Computed values

GGA-PBE gives Ge2C (P-3m1, no. 164) a V/N of 18 Å³ per atom.
GGA-PBE predicts that CsTlBrF2 (Imm2) has a ρ_calc of 5.138 g/cm³, a mean NN distance of 2.560 Å, a unit cell dimension a of 7.943 Å, a lattice parameter b of 9.754 Å, a cell parameter along the c axis of 7.595 Å and an average distance from the Br site to its first coordination shell of 2.747 Å.
DFT-LDA gives SiO2 (Ama2, no. 40) (+2% (100) biaxial strain, out-of-plane dimension fixed) (remark: doubtful) a harmonic mean of the directional hole effective masses of 3.467 m₀.
DFT-LDA predicts that Sr2HfSnO6 (I4/m) (+2% uniaxial strain along [110]) has a calculated Eg^dir of 4.330 eV.